Computed values

Li2Cu5S5 [C2, #5] was studied in DFT (r2SCAN), where its width of the transparency window above the lowest plasmon equals 0.33 eV, its spectral width of the hyperbolic region equals 0.00 eV, its chroma equals 38, its lightness index L* equals 36, its color coordinate a* equals 38 and its yellowness (b*) equals 1.
K3C4S [P-3m1, #164] was studied in r2SCAN+rVV10, where its width of the transparency window above the lowest plasmon equals 1.23 eV, its spectral width of the hyperbolic region equals 1.10 eV, its chroma equals 21, its lightness index L* equals 27, its color coordinate a* equals 19 and its yellowness (b*) equals -10.
Zr3BeAlC4 [R3m, #160] was studied in r2SCAN+rVV10, where its width of the transparency window above the lowest plasmon equals 0.00 eV, its spectral width of the hyperbolic region equals 0.58 eV, its chroma equals 8, its lightness index L* equals 62, its color coordinate a* equals 6 and its yellowness (b*) equals -4.
BaAg5 [P6/mmm] was studied in DFT (r2SCAN), where its width of the transparency window above the lowest plasmon equals 0.00 eV, its spectral width of the hyperbolic region equals 0.00 eV, its chroma equals 8, its lightness index L* equals 88, its color coordinate a* equals -1 and its yellowness (b*) equals 8.
SrZr2N3 [P-3m1] was studied in DFT (r2SCAN), where its width of the transparency window above the lowest plasmon equals 0.00 eV, its spectral width of the hyperbolic region equals 0.00 eV, its chroma equals 26, its lightness index L* equals 40, its color coordinate a* equals 9 and its yellowness (b*) equals -25.
Within DFT (r2SCAN), Nd14Bi6O15 [P-4m2, #115] is found to have a width of the transparency window above the lowest plasmon of 0.56 eV, a spectral width of the hyperbolic region of 1.72 eV, a chroma of 41, a lightness index L* of 47, a color coordinate a* of 41 and a yellowness (b*) of -2.
Within DFT (r2SCAN), half-Heusler MgCuSn is found to have a width of the transparency window above the lowest plasmon of 0.02 eV, a spectral width of the hyperbolic region of 0.00 eV, a chroma of 39, a lightness index L* of 55, a color coordinate a* of 24 and a yellowness (b*) of -31.
Ba2BiF2 [I4/mmm, #139] was studied in r2SCAN+rVV10, where its width of the transparency window above the lowest plasmon equals 1.33 eV, its spectral width of the hyperbolic region equals 1.81 eV, its chroma equals 52, its lightness index L* equals 54, its color coordinate a* equals 45 and its yellowness (b*) equals 26.